As measured, AlN (P63mc) has a formation enthalpy of -318 kJ/mol (298.15 K). MS2 predicts that wurtzite AlN (remark: doubtful: it includes the strain energy of another functional's geometry) has a formation energy of -1.48 eV per atom.
MACE-MPA-0 (machine-learned potential) predicts that Co3Mn2Pd3 (P-4m2, No. 115) has a formation energy of -0.04 eV per atom.
PBE predicts that ScGa3Al2P6 (P3m1) has a formation energy of -0.58 eV per atom.
PBEsol predicts that Cl6CsRbSn2 (P4/mmm, No. 123) has a formation energy of -1.46 eV per atom.
PET-OMat-S+D3(BJ) (machine-learned potential) gives Ga4Se3S (P3m1) a formation energy of -0.59 eV per atom.
LDA gives Co5Pd (R32, No. 155) (remark: doubtful: it includes the strain energy of another functional's geometry) a formation energy of 0.07 eV per atom.
vdW-DF-cx predicts that LiHgB2C2 (P-3m1) (remark: doubtful: it includes the strain energy of another functional's geometry) has a formation energy of 0.01 eV per atom.
PBE gives CrN3NbTi (P3m1, No. 156) a formation energy of -1.06 eV per atom.
RPBE gives CaHg5 (P6/mmm, No. 191) a formation energy of -0.15 eV per atom.
WC gives Co3TaZr2 (Cm, No. 8) (remark: doubtful: it includes the strain energy of another functional's geometry) a formation energy of -0.16 eV per atom.
PBE predicts that InLa3N6Sc2 (P3m1, No. 156) has a formation energy of -1.10 eV per atom.
WC gives AlLaLuO6Sc (R3, No. 146) (remark: doubtful: it includes the strain energy of another functional's geometry) a formation energy of -3.37 eV per atom.